First-principles data

1. Pd<sub>5</sub>LaCs<sub>2</sub>As<sub>2</sub> in Cmcm: r²SCAN density 7.17 g/cm³, energy above competing phases -25 meV/atom, cohesive energy 3.85 eV/atom, states at Fermi level 0.23 per eV per atom
2. Bi<sub>2</sub>ZrLu in P-3m1: r²SCAN+rVV10 shear modulus 41 GPa, Young's modulus 105 GPa